Computed values

formula & space group & case & method & remark & γ$_{surf}$ [J/m²] \\
\hline
Ag$_4$SbSe$_4$(110) slab & C2/m & slab thickness = 14.7 Å & DFT (PBEsol) & - & 0.27 \\
BaMgPt$_2$Al(100) slab & I$\bar{4}$m2 & slab thickness = 4.3 Å & hybrid DFT (HSE06) & doubtful: it includes the strain energy of another functional's geometry & 0.83 \\
NbRu$_5$(100) slab & Cmmm & slab thickness = 5.7 Å & vdW-DF3-opt1 & doubtful: it includes the strain energy of another functional's geometry & 3.38 \\
PtGaGe(110) slab & F$\bar{4}$3m & slab thickness = 8.4 Å & HSE12s+SOC & doubtful: it includes the strain energy of another functional's geometry & 1.17 \\
Ni$_3$Ge$_2$(10$\bar{1}$1) slab & R$\bar{3}$m & slab thickness = 8.3 Å & r2SCAN+rVV10 & - & 1.75 \\
BaY2NiO5 & Immm & (100) surface, 3.7 Å film & DFT (r2SCAN) & not the ground state & 1.15 \\
TiWSi$_4$(100) slab & C2/m & slab thickness = 13.6 Å & optPBE-vdW & doubtful: it includes the strain energy of another functional's geometry & 1.18 \\
GdAu$_2$In(110) slab & Fm$\bar{3}$m & slab thickness = 9.8 Å & SevenNet-l3i5 (machine-learned potential) & - & 0.61 \\
Pd$_6$SnSb$_2$(10$\bar{1}$0) slab & P$\bar{6}$2m & slab thickness = 12.9 Å & DFT (PBEsol) & - & 1.19 \\
CeRh$_2$B$_2$C(100) slab & I4/mmm & slab thickness = 3.8 Å & PET-OMat-S (machine-learned potential) & - & 1.67 \\
BaZrF6 & Cmme & (110) surface, 12.6 Å film & DFT (PBEsol) & - & 0.31 \\
InGa$_4$Bi(11$\bar{2}$0) slab & P6/mmm & slab thickness = 11.8 Å & hybrid DFT (HSE06) & doubtful: it includes the strain energy of another functional's geometry & 0.41 \\